Simulation summary

crystal	case	theory	remark	result
amorphous SiO2 with 4.1 OH per nm²	reaction O-[C3H9Si]* + Si2Cl6 → O-Si(SiCl3)Cl2* + [C3H9Si]Cl at a full inhibitor layer of (dimethylamino)trimethylsilane (bound by SiMe3(NMe2) + H* → SiC3H9* + C2H7N; 2.8 per nm²), 1.45 nm² cell, gas at 10 Pa	transition-state theory on HSE06-D3(BJ)//r²SCAN+rVV10	not checked against measurements; an unconfirmed saddle; one patch of a glass that a learned potential made; the slab has a lower form; with estimated vibrations	log10 of the net rate per site in s⁻¹, ignoring competing reactions (250 °C) -17.5; log10 of the net rate per site in s⁻¹, ignoring competing reactions (400 °C) -14.0; log10 of the net rate per site in s⁻¹, ignoring competing reactions (550 °C) -11.7
rutile TiO2 with 1 Sn for Ti in 8 formula units	(110) film clamped to the lattice of RuO2, space group Cm, the ideal rutile cell's axes a ≤ b	DFT (PBEsol)	not checked against measurements; functionals disagree on whether it's polar; undoped rutile TiO2 comes out much too soft; includes local shifts around the defects	mean polar displacement of Ti along a 0.007 Å; mean polar displacement of Ti along b 0.007 Å; mean polar displacement of Ti along c 0.013 Å